formula, space group, system, functional, result
Ta3Os, Pm-3n, +1.5% uniaxial strain along [110], MACE-MPA-0 (machine-learned potential), strain energy 2.418 meV per atom; tension-positive uniaxial stress 3.031 GPa
V2TiSi2C5, P3m1, +1% biaxial strain in the (0001) plane, r2SCAN, strain energy 2.800 meV per atom; average in-plane stress (tensile positive) 4.055 GPa
Pt7Ni4, P-1, +1% biaxial strain in the (010) plane, MEAM (force field), strain energy 2.407 meV per atom; average in-plane stress (tensile positive) 2.790 GPa
Ta11Cr, Cmmm, "+2.4% biaxial strain in the (001) plane, other dimensions held", MACE-MPA-0 (machine-learned potential), strain energy 25.39 meV per atom; average in-plane stress (tensile positive) 8.812 GPa
Fe8Ag, I4/mmm, -1.2% biaxial strain in the (001) plane, PET-OMat-S (machine-learned potential), strain energy 1.555 meV per atom; average in-plane stress (tensile positive) -1.667 GPa
NaCdF3, R3c, +2% uniaxial strain along [11-20], SevenNet-l3i5 (machine-learned potential), strain energy 1.009 meV per atom; tension-positive uniaxial stress 1.103 GPa
Pt3In2, P63/mmc, -3% uniaxial strain along [1-100], PBEsol, strain energy 12.41 meV per atom; tension-positive uniaxial stress -7.252 GPa
Pb2ZrSnO6, Pm, -0.75% biaxial strain in the (001) plane, r2SCAN, strain energy 1.377 meV per atom; average in-plane stress (tensile positive) -1.822 GPa
CuAl6, I4/mmm, -1.5% biaxial strain in the (001) plane, EAM (force field), strain energy 2.643 meV per atom; average in-plane stress (tensile positive) -1.952 GPa
WNi4Al3, I4/mmm, +1% uniaxial strain along [001], EAM (force field), strain energy 0.173 meV per atom; tension-positive uniaxial stress 0.412 GPa
Hf4GaO8, F-43m, "-1.5% biaxial strain in the (001) plane, other dimensions held", CHGNet 0.3.0 (machine-learned potential), strain energy 3.116 meV per atom; average in-plane stress (tensile positive) -2.206 GPa
Ag2GeSSe2, Cmc2_1, -2.4% biaxial strain in the (001) plane, PET-OMAD-S (machine-learned potential), strain energy 7.295 meV per atom; average in-plane stress (tensile positive) -2.141 GPa
Hf2Ir3Ni3, Pmmm, "+1.5% biaxial strain in the (010) plane, other dimensions held", MACE-MPA-0 (machine-learned potential), strain energy 9.636 meV per atom; average in-plane stress (tensile positive) 6.845 GPa
CuAu-ordered Ga2PAs, P-4m2, -1% biaxial strain in the (001) plane, PET-OMat-S (machine-learned potential), strain energy 1.588 meV per atom; average in-plane stress (tensile positive) -1.165 GPa
Pd4CuIn5, P3m1, "+2% biaxial strain in the (0001) plane, other dimensions held", PET-MAD-S 1.6 (machine-learned potential), strain energy 6.706 meV per atom; average in-plane stress (tensile positive) 2.754 GPa
Cs2Hg2Br2I3Cl, Pm, +1.6% uniaxial strain along [001], r2SCAN, strain energy 0.165 meV per atom; tension-positive uniaxial stress 0.091 GPa
Al3Ga4N4P3, Imm2, +1.5% uniaxial strain along [010], r²SCAN+rVV10, strain energy 1.988 meV per atom; tension-positive uniaxial stress 2.949 GPa
Ge2Si7C, Imm2, +4.5% shear strain between [010] and [100], r2SCAN, strain energy 6.710 meV per atom; shear stress σ_s 2.582 GPa
La2OsRhSi4, Amm2, "+2% uniaxial strain along [100], other dimensions held", PET-OMAD-S (machine-learned potential), strain energy 4.713 meV per atom; tension-positive uniaxial stress 4.002 GPa
In3GaTeSe2S, P2/m, +1.5% shear strain between [100] and [010], r²SCAN+D3(BJ), strain energy 0.499 meV per atom; shear stress σ_s 0.372 GPa
AcLaTl2Te3Se, C2/m, -1% biaxial strain in the (001) plane, PET-OMat-S (machine-learned potential), strain energy 1.070 meV per atom; average in-plane stress (tensile positive) -0.459 GPa
D019 MoCo3, -, "-3% uniaxial strain along [1-100], other dimensions held", SevenNet-0 (machine-learned potential), strain energy 13.56 meV per atom; tension-positive uniaxial stress -13.06 GPa
Hf4Zr4Mo3WIr4, P-43m, +3% biaxial strain in the (001) plane, PET-MAD-S 1.6 (machine-learned potential), strain energy 31.86 meV per atom; average in-plane stress (tensile positive) 9.172 GPa
TiSn3SSe7, P3m1, +1.5% biaxial strain in the (0001) plane, r²SCAN+D3(BJ), strain energy 4.684 meV per atom; average in-plane stress (tensile positive) 1.966 GPa
MgHg2S3, Cc, "+2.4% uniaxial strain along [010], other dimensions held", PBEsol, strain energy 3.614 meV per atom; tension-positive uniaxial stress 2.028 GPa
Mg2Ag3Cd3, P-6m2, -1.6% uniaxial strain along [1-100], PET-OMAD-S (machine-learned potential), strain energy 1.295 meV per atom; tension-positive uniaxial stress -1.368 GPa
Sc4SiGeO10, I-4m2, +3% shear strain between [110] and [001], r2SCAN, strain energy 3.227 meV per atom; shear stress σ_s 2.663 GPa
Fe5Co6In, Immm, -1.6% biaxial strain in the (001) plane, MACE-MPA-0 (machine-learned potential), strain energy 7.908 meV per atom; average in-plane stress (tensile positive) -6.715 GPa
Ga3NAs2, I-4m2, -0.8% biaxial strain in the (001) plane, PET-OMat-S+D3(BJ) (machine-learned potential), strain energy 1.063 meV per atom; average in-plane stress (tensile positive) -1.131 GPa
Sn4Se3Te, Cmmm, +2.4% biaxial strain in the (010) plane, PBEsol, strain energy 13.44 meV per atom; average in-plane stress (tensile positive) 3.086 GPa
Cd2LaNi, Cmcm, "+1.5% uniaxial strain along [010], other dimensions held", SevenNet-l3i5 (machine-learned potential), strain energy 1.318 meV per atom; tension-positive uniaxial stress 1.232 GPa
W3S2Se2Te2, P3m1, -3% biaxial strain in the (0001) plane, rev-vdW-DF2, strain energy 28.87 meV per atom; average in-plane stress (tensile positive) -7.381 GPa